Computed values

Q: What does PBE with spin-orbit coupling, by independent particles and with the shift to HSE06's gap, at 1550 nm give for Tl2PdCl4 in P4/mmm (gap: HSE06, wavelength: 1550, thickness: 500)?
A: The real part of the refractive index at 1550 nm including spin-orbit effects (provided the direct gap exceeds the photon energy) is 2.07 and the refractive-index anisotropy Δn at 1550 nm (when below the direct energy gap, including spin-orbit effects) is 0.138.